DFT results

| formula | symmetry | system | method | remark | result |
|---|---|---|---|---|---|
| amorphous HfO2 with 6.7 OH per nm² | - | reaction OH* + CF3C2H4SH → C3H4F3S* + H2O, 1.19 nm² cell | r2SCAN+rVV10 | this method missed its lab check on barriers; one patch of a glass that a learned potential made | activation barrier relative to the adsorbed state 0.14 eV; ETS relative to the separated reactants -1.04 eV |
| slab model of the orthorhombic Pca21 Hf0.5Zr0.5O2 (111) surface (free-standing, 5 cation layers) | - | polar axis c, Hf and Zr in alternate planes, at -3% biaxial strain, bare, faces named by its polarization as cut | LDA on r2SCAN+rVV10 geometries | not checked against measurements | bulk energy difference ΔE (equally strained parent crystal minus unstrained monoclinic P21/c) 77.6 meV per cation |
| perovskite-phase SrTiO3 | - | (111) film clamped to the lattice of SrVO3, space group P-1, pseudocubic axes a ≤ b ≤ c | GGA-PBEsol | the same calculation in PBEsol on the r2SCAN+rVV10 structure missed its lab check | ion-clamped dielectric constant in the a direction 6.29; relative permittivity at optical frequencies for E ∥ b 6.30; ε^∞_cc 6.29 |
| 4-cation-layer CeO2(111) slab (fluorite, Fm-3m) in vacuum | - | before adsorption | r2SCAN+rVV10 | not checked against measurements | mean interplanar spacing of cation planes 1 and 2 over both film surfaces, indexed from each surface inwards 3.112 Å; mean interplanar spacing of cation planes 2 and 3 over both film surfaces, indexed from each surface inwards 3.137 Å |
| low-density amorphous structure of InGaZnO4 at 4.75 grams per cubic centimetre | - | O atom (bonded to 2 In and 1 Ga; 3.87 Å from the defect) at an O vacancy holding two H (charge +2; as one H on metal and a hydroxyl; the missing O was bonded to 1 Ga and 2 Zn; nearest metals Ga at 1.8 Å, Zn at 2.5 Å, Zn at 2.8 Å, In at 3.1 Å and Ga at 3.7 Å) | LAK on r2SCAN geometries | such values missed their lab check; a learned potential made the glass | C_Q(¹⁷O) -4.09 MHz |
| amorphous indium gallium zinc oxide with an atomic ratio of In:Ga:Zn = 3:2:1 | - | Ga atom (bonded to 4 O; 3.00 Å from the defect) at an O vacancy holding one H (charge -1; as H on metal; the missing O was bonded to 2 In and 2 Ga; nearest metals Ga at 2.0 Å, In at 2.1 Å, In at 2.2 Å, Ga at 2.2 Å and In at 3.5 Å) | r²SCAN | such values missed their lab check; a learned potential made the glass; metals trap two of the electrons, and in HSE06 such forms are almost never as stable as charge +1 | ⁷¹Ga quadrupolar coupling constant C_Q -14.6 MHz; quadrupolar asymmetry 0.73 |
| orthorhombic TiSi | Pnma | tungsten substitutional on silicon | RPBE | not checked against measurements | formation energy relative to the most stable W site in the extreme Ti-rich limit, where a native defect has zero formation energy 0.00 eV; formation energy relative to the most stable W site in the extreme Si-rich limit, where a native defect has zero formation energy 5.40 eV; E_f − E_f,min for W sites at mid-range chemical potentials 2.20 eV |
| adsorbed cyclo-CH2CH2CH2CHCH on the (211) surface of rhodium | - | - | optB88-vdW//rev-vdW-DF2 | the same calculation in rev-vdW-DF2 missed its lab check on binding energies | harmonic Gibbs free energy of adsorption at 10 Pa and 200 °C -0.57 eV; harmonic Gibbs free energy of adsorption at 10 Pa and 300 °C -0.31 eV; harmonic Gibbs free energy of adsorption at 10 Pa and 400 °C -0.04 eV |
| O₂Ge≡Ge• centre near the GeO2/Ge(001) interface, model 2 | - | 1.1 Å into the amorphous GeO2 from interface 1, total charge 0, reaction: Ge• + H2 → Ge-H + H | r²SCAN | one path at one site in one model; the products have a lower arrangement; not checked against measurements | EFS relative to neutral DB + H2(g) 1.35 eV |
| gas-phase reaction GaCl → Ga + Cl | - | - | CCSD(T)//PBE0-D3(BJ) | not checked against measurements | DH_298 (bond dissociation enthalpy) 453.9 kJ/mol |
| EtSH adsorbed on bare RuAl(110) | - | coverage 1.00 per nm², intact | vdW-DF2 | at best metastable, as a reacted form is lower in r2SCAN+rVV10 | shortest S-Ru bond length between adsorbate and surface 2.45 Å |
| reaction Ti(N(CH3)2)2Cl* → Ti(N(CH3)2)2* + Cl* on N/Ti-terminated TiN(100) | - | - | rev-vdW-DF2 | this method missed its lab check | activation barrier relative to the adsorbed reactant 1.03 eV |